First-principles data

formula	space group	functional	remark	bulk elastic modulus [GPa]
HfTa2SnSe8	P2/m	rVV10	-	31
Zr2CoGe2	C2/m	PBEsol	-	158
Ca5Mg	P4/mmm	SevenNet-l3i5 (machine-learned potential)	doubtful: it relaxed to a cell whose proportions differ from the given one's by over 8%	18
KRhSe2	C2/m	PBEsol	-	59
ScSiSe3	R-3	rVV10	-	33
InGa4PSb4	R3m	PBEsol	-	53
BaSr3O3	R3m	PBEsol	-	41
Zr5Zn	P4/mmm	HSE06	-	94